Calculated properties

Crystal & Space group & Case & Theory & Remark & Result \\
\hline
monoclinic hafnium(IV) oxide & P21/c & Nb_Hf, M_tot = 0 μ_B at q = +1, M_tot = 1 μ_B at q = 0 & HSE & - & offset ΔQ of the potential energy curve minima for charge states +1 and 0 1.36 amu^½ Å; maximum displacement of any atom between the q = +1 and q = 0 geometries 0.10 Å \\
gallium mononitride (GaN) & - & Zn_Ga, M_tot = 1 μ_B at q = 0, M_tot = 0 μ_B at q = -1 & r²SCAN & depends on the cell's size & offset ΔQ of the potential energy curve minima for charge states 0 and -1 0.46 amu^½ Å; maximum displacement of any atom between the q = 0 and q = -1 geometries 0.02 Å \\
alpha-Al2O3 & R-3c & Ga on Al's site, net spin 0 μB at charge 0 and 1 μB at charge -1 & HISS & one charge is never the lowest (negative U) & offset ΔQ of the potential energy curve minima for charge states 0 and -1 2.46 amu^½ Å; maximum displacement of any atom between the q = 0 and q = -1 geometries 0.20 Å \\
bixbyite diindium trioxide & Ia-3 & Mo_In, 6-fold O-coordinated In site, mean distance 2.19 Å, total magnetic moment 1 μB for q = +2 and 2 μB for q = +1, metastable configuration for q = +2 & HISS & - & offset ΔQ of the potential energy curve minima for charge states +2 and +1 1.81 amu^½ Å; maximum displacement of any atom between the q = +2 and q = +1 geometries 0.21 Å \\
α-quartz silicon(IV) oxide & P3221 & F_O, total magnetic moment 1 μB for q = 0 and 0 μB for q = -1, metastable configuration at q = 0 & HISS & one charge is never the lowest (negative U); it has rearranged away from the named sites & offset ΔQ of the potential energy curve minima for charge states 0 and -1 8.47 amu^½ Å; maximum displacement of any atom between the q = 0 and q = -1 geometries 0.94 Å \\
beta-trisilicon tetranitride & - & N_i, M_tot = 0 μ_B at q = +1, M_tot = 1 μ_B at q = 0 & r²SCAN & - & offset ΔQ of the potential energy curve minima for charge states +1 and 0 1.79 amu^½ Å; maximum displacement of any atom between the q = +1 and q = 0 geometries 0.23 Å \\
elemental silicon (Si) & - & Vac_Si–F_i pair, M_tot = 1 μ_B at q = 0, M_tot = 2 μ_B at q = -1 & r²SCAN & the spin is unsure & offset ΔQ of the potential energy curve minima for charge states 0 and -1 2.77 amu^½ Å; maximum displacement of any atom between the q = 0 and q = -1 geometries 0.23 Å \\
hafnium(IV) silicate (HfSiO4) & I41/amd & P_Si, M_tot = 0 μ_B at q = +1, M_tot = 1 μ_B at q = 0 & HSE & one charge is never the lowest (negative U) & offset ΔQ of the potential energy curve minima for charge states +1 and 0 3.56 amu^½ Å; maximum displacement of any atom between the q = +1 and q = 0 geometries 0.38 Å \\
4H-carborundum & - & Ir_Si, at the h site of Si, total magnetic moment 1 μ_B for q = 0 and 2 μ_B for q = -1 & r²SCAN & - & offset ΔQ of the potential energy curve minima for charge states 0 and -1 0.60 amu^½ Å; maximum displacement of any atom between the q = 0 and q = -1 geometries 0.07 Å \\
zinc-blende SiGe & - & Ga_Si–Vac_Si pair, chemically ordered alloy, total spin moment of 1 μ_B in the -2 charge state and 0 μ_B in the -3 charge state & DD-r²SCAN & the same atoms are lower as another defect; the pair isn't bound at some charges & offset ΔQ of the potential energy curve minima for charge states -2 and -3 2.35 amu^½ Å; maximum displacement of any atom between the q = -2 and q = -3 geometries 0.12 Å \\
cubic diamond (carbon) & - & Os_C, M_tot = 1 μ_B at q = +1, M_tot = 0 μ_B at q = 0 & HISS & - & offset ΔQ of the potential energy curve minima for charge states +1 and 0 0.20 amu^½ Å; maximum displacement of any atom between the q = +1 and q = 0 geometries 0.01 Å \\
hydrogen interstitial near the heterointerface of an amorphous HfO2 film on amorphous In3GaZn2O8 & - & within amorphous HfO2, 2.9 Å off interface 2, attached to 1 O in charge state q = +1, to 2 Hf and 1 Zn in charge state q = -1 & HSE & one site in one model; one charge is only metastable; its depth differs with its charge; this method missed its lab check; includes rebonding & total mass-weighted displacement, +1/-1 13.8 amu^½ Å \\